First-principles data

Q: What does r2SCAN on HSE06 geometries give for Rh replacing Zr (Rh_Zr) in m-zirconium(IV) oxide (charge 0, spin 1/2, about C1 symmetry, nucleus: Rh with 6 O at 1.90 to 2.21 Å, part of the defect and with the most spin) (remark: transition-metal guests' couplings missed their lab check; the orbital term is left out, and may be large)?
A: The isotropic ¹⁰³Rh hyperfine coupling a is 44.0 MHz and the axial ¹⁰³Rh hyperfine coupling b (A∥ = a + 2b) is 20.8 MHz.